1. H_i defect in amorphous In-Ga-Zn oxide, cation ratio In:Ga:Zn = 3:1:1, 168-atom sample no. 5: HSE06 (relaxed in HSE06) + transition-state theory with r²SCAN prefactors (remark: a learned potential made the glass; the activation energy is too high, to judge by measurements) log10 of the defect diffusion coefficient in cm²/s for charge state +1 at 100 °C -17.3, log10 of the defect diffusion coefficient in cm²/s for charge state +1 at 200 °C -13.9, log10 of the defect diffusion coefficient in cm²/s for charge state +1 at 300 °C -11.7
2. a-In-Hf-O (In:Hf = 5:1) containing an H_i defect, 155-atom sample no. 4: HISS + transition-state theory with r²SCAN prefactors (remark: a learned potential made the glass; the activation energy is too high, to judge by measurements on In-Ga-Zn oxides) log10 of the defect diffusion coefficient in cm²/s for charge state +1 at 100 °C -20.5, log10 of the defect diffusion coefficient in cm²/s for charge state +1 at 200 °C -16.4, log10 of the defect diffusion coefficient in cm²/s for charge state +1 at 300 °C -13.7, log10 of the defect diffusion coefficient in cm²/s for charge state +1 at 400 °C -11.7
3. interstitial H in amorphous In-W-Zn oxide (In:W:Zn = 3:1:2), 155-atom sample no. 1: HSE06 (relaxed in HSE06) + transition-state theory with r²SCAN prefactors (remark: a learned potential made the glass; the activation energy is too high, to judge by measurements on In-Ga-Zn oxides) log10 of the defect diffusion coefficient in cm²/s for charge state +1 at 100 °C -15.5, log10 of the defect diffusion coefficient in cm²/s for charge state +1 at 200 °C -12.6, log10 of the defect diffusion coefficient in cm²/s for charge state +1 at 300 °C -10.7, log10 of the defect diffusion coefficient in cm²/s for charge state +1 at 400 °C -9.5
4. H_i in a-Ga2O3, 180-atom sample no. 6: HSE06 (relaxed in HSE06) + transition-state theory with r²SCAN prefactors (remark: a learned potential made the glass; the activation energy is too high, to judge by measurements) lg(D / cm² s⁻¹) at 100 °C, Fermi level at EC, with trapping at charge -1 -22.7, lg(D / cm² s⁻¹) at 200 °C, Fermi level at EC, with trapping at charge -1 -18.3, lg(D / cm² s⁻¹) at 300 °C, Fermi level at EC, with trapping at charge -1 -15.4, lg(D / cm² s⁻¹) at 400 °C, Fermi level at EC, with trapping at charge -1 -13.3
5. an O vacancy in amorphous In-Zn oxide (In:Zn = 1:2), 156-atom sample no. 5: HSE06 + transition-state theory with r²SCAN prefactors (remark: a learned potential made the glass; not checked against measurements; corrected for the glass's own relaxation) log10 of the defect diffusion coefficient in cm²/s for charge state +2 at 100 °C -19.9, log10 of the defect diffusion coefficient in cm²/s for charge state +2 at 200 °C -15.7, log10 of the defect diffusion coefficient in cm²/s for charge state +2 at 300 °C -12.9, log10 of the defect diffusion coefficient in cm²/s for charge state +2 at 400 °C -11.0
6. interstitial H in amorphous In-W oxide (In:W = 5:1), 165-atom sample no. 3: HSE06 (relaxed in HSE06) + transition-state theory with r²SCAN prefactors (remark: a learned potential made the glass; the activation energy is too high, to judge by measurements on In-Ga-Zn oxides) log10 of the defect diffusion coefficient in cm²/s for charge state +1 at 100 °C -16.7, log10 of the defect diffusion coefficient in cm²/s for charge state +1 at 200 °C -13.5, log10 of the defect diffusion coefficient in cm²/s for charge state +1 at 300 °C -11.4, log10 of the defect diffusion coefficient in cm²/s for charge state +1 at 400 °C -10.0
7. interstitial H in amorphous In-Ti oxide (In:Ti = 5:1), 155-atom sample no. 1: DD-PBE0 + transition-state theory with r²SCAN prefactors (remark: a learned potential made the glass; the activation energy is too high, to judge by measurements on In-Ga-Zn oxides; the highest saddle's energy is only estimated) log10 of the defect diffusion coefficient in cm²/s for charge state +1 at 100 °C -18.9, log10 of the defect diffusion coefficient in cm²/s for charge state +1 at 200 °C -15.1, log10 of the defect diffusion coefficient in cm²/s for charge state +1 at 300 °C -12.6, log10 of the defect diffusion coefficient in cm²/s for charge state +1 at 400 °C -10.9
8. interstitial H in loosely packed, low-density amorphous InGaZnO4 (5.53 g/cm³), 168-atom sample no. 6: DD-PBE0 + transition-state theory with r²SCAN prefactors (remark: a learned potential made the glass; the activation energy is too high, to judge by measurements) lg(D / cm² s⁻¹) at 100 °C, Fermi level at EC, with trapping at charge -1 -20.9, lg(D / cm² s⁻¹) at 200 °C, Fermi level at EC, with trapping at charge -1 -16.9, lg(D / cm² s⁻¹) at 300 °C, Fermi level at EC, with trapping at charge -1 -14.2
9. oxygen vacancy (V_O) in amorphous indium gallium zinc oxide with In:Ga:Zn = 5:1:3, 168-atom sample no. 4: HISS + transition-state theory with r²SCAN prefactors (remark: a learned potential made the glass; not checked against measurements; corrected for the glass's own relaxation) log10 of the defect diffusion coefficient in cm²/s for charge state +2 at 100 °C -25.3, log10 of the defect diffusion coefficient in cm²/s for charge state +2 at 200 °C -20.3, log10 of the defect diffusion coefficient in cm²/s for charge state +2 at 300 °C -17.0
10. an O vacancy in amorphous In-Ga-Zn oxide (In:Ga:Zn = 1:2:1), 171-atom sample no. 3: DD-PBE0 + transition-state theory with r²SCAN prefactors (remark: a learned potential made the glass; not checked against measurements; corrected for the glass's own relaxation) log10 of the defect diffusion coefficient in cm²/s for charge state +2 at 100 °C -22.5
11. H_i defect in amorphous In-Ga-Zn oxide, cation ratio In:Ga:Zn = 2:3:1, 174-atom sample no. 1: r²SCAN + transition-state theory (remark: a learned potential made the glass; the activation energy is too high, to judge by measurements) log10 of the defect diffusion coefficient in cm²/s for charge state +1 at 100 °C -17.3, log10 of the defect diffusion coefficient in cm²/s for charge state +1 at 200 °C -13.7
12. oxygen vacancy (V_O) in amorphous indium gallium zinc oxide with In:Ga:Zn = 10:1:1, mean over samples: HSE06 (relaxed in HSE06) + transition-state theory with r²SCAN prefactors (remark: a learned potential made the glass; not checked against measurements) log10 of the defect diffusion coefficient in cm²/s for charge state +2 at 100 °C -19.9, log10 of the defect diffusion coefficient in cm²/s for charge state +2 at 200 °C -16.0, log10 of the defect diffusion coefficient in cm²/s for charge state +2 at 300 °C -13.6, log10 of the defect diffusion coefficient in cm²/s for charge state +2 at 400 °C -11.8